| Formula | Symmetry | Case | Functional | Result |
|---|---|---|---|---|
| AlB2P2As | Imm2 | -3% uniaxial strain along [010] | PET-OMAD-S (machine-learned potential) | strain energy 8.206 meV/atom; uniaxial stress σ (positive in tension) -5.898 GPa |
| Ti4Si3Ge | P2/m | +2.4% biaxial strain in the (001) plane, other dimensions held | PET-OMat-S (machine-learned potential) | strain energy 13.43 meV/atom; average in-plane stress (tensile positive) 5.590 GPa |